formula; system; functional; remark; result
aqueous oxidation of the Si-H bond of SiH-H on an edge of a ten-atom cage cut from silicon and capped with H, as on a (100) face (a cluster model of silicon) by peracetic acid; 3 further explicit waters, etchant at 1 mol/L, multistep oxidation; PBE0-D3(BJ)/SMD//B3LYP-D4; this method missed its lab check; "overall free-energy barrier ΔG‡ (25 °C, largest climb from the reactants or any earlier minimum) 114.7 kJ/mol; log₁₀(k_TST/s⁻¹) per bond (25 °C, [etchant] = 1 M) -7.3"
the aqueous cleavage of the Si-H bond of Si(OSiH3)2(SiH3)-H (a cluster model of silicon's native oxide) by HF; 3 further explicit waters, etchant at 1 mol/L, associative path; LC-ωPBE-D3(BJ)/SMD//B3LYP-D4; this method missed its lab check; "overall free-energy barrier ΔG‡ (25 °C, largest climb from the reactants or any earlier minimum) 83.3 kJ/mol; log₁₀(k_TST/s⁻¹) per bond (25 °C, [etchant] = 1 M) -1.8"
aqueous cleavage of the Sn-O bond of Sn(OH)3-OGa(OH)2(H2O) (a cluster model of an oxide of In, Ga, Zn or Sn, such as IGZO or ITO) by HCl; 3 further explicit waters, etchant at 1 mol/L, its parts already together, an alternative to the lowest path found, a path on which the metal first binds the new group; r2SCAN-D4/SMD//B3LYP-D4; "this method missed its lab check; the metal has fewer neighbors than in many solids, so may react far more easily than its film; the metal may hold too few waters; ωB97M-V's barriers on metals are below measured ones; forms with a further bridge, which can be much lower, were left out"; overall free-energy barrier ΔG‡ (25 °C, largest climb from the reactants or any earlier minimum) 47.4 kJ/mol
H3PO4-mediated In–Sb bond scission in the InSb model cluster In(OH)2(H2O)-SbH2 in water; 3 further explicit waters, etchant at 1 mol/L, a path on which the metal first binds the new group; ωB97M-V/C-PCM//B3LYP-D4; "this method missed its lab check; the metal has fewer neighbors than in many solids, so may react far more easily than its film; the metal may hold too few waters; ωB97M-V's barriers on metals are below measured ones"; "overall free-energy barrier ΔG‡ (25 °C, largest climb from the reactants or any earlier minimum) 138.9 kJ/mol; log₁₀(k_TST/s⁻¹) per bond (25 °C, [etchant] = 1 M) -11.5"